Simulation summary

Crystal  Symmetry  Case  Functional  Remark  Electron effective mass [mₑ]  experimental value
Ba2SrTi3O9  Pm  -  r2SCAN+rVV10  -  0.73  -
As1 Ga3 P2  Imm2  -  r²SCAN  doubtful  0.19  -
O2 Sn1 Sr1  P21/m  -  r²SCAN  -  0.94  -
2H-SiC  P63mc  +1.2% biaxial strain in the (10-10) plane  PBE  -  0.36  unstrained SiC (α, P63mc): electron mass = 0.6 m_e (averaged effective mass)
ordered NaBr0.75Cl0.25  Pm-3m  biaxial ε∥ = -1%, (001) plane  LDA  -  0.31  -
As1 O8 P1 Sc2  I-4m2  (001) in-plane biaxial strain of +1.5%, no out-of-plane cell relaxation  mBJ  doubtful: the k-points may have missed a band edge, or a crossing of bands  1.05  -
sodium hexafluoroantimonate  Fm-3m  uniaxial strain ε = +0.8% along [110]  PBEsol  -  0.91  -
RbCuTiN2  P-4m2  -  PBEsol  -  0.42  -
K2LiVS4  Fddd  -1% biaxial strain in the (001) plane  r2SCAN+rVV10  -  1.65  -
aluminum tantalate  Pbcn  uniaxial strain ε = +1% along [010]  PBEsol  -  0.86  -
F8 Pb1 Sr3  C2/m  -  PW91  -  0.81  -
ScAlN2  R-3m  +1% uniaxial strain along [11-20]  r²SCAN  doubtful  0.39  -
Mg3HgSTe3  Pmm2  -  PBEsol  -  0.15  -
thallium tantalum selenide  I-43m  in the Tl3VSe4 lattice  PBEsol  -  0.59  -
O2 S1 Zn3  Imm2  12 GPa  PBE  -  0.16  -
rocksalt potassium bromide  -  -  PBE+SOC  -  0.38  electron mass = 0.7 m_e (polaron, cyclotron resonance)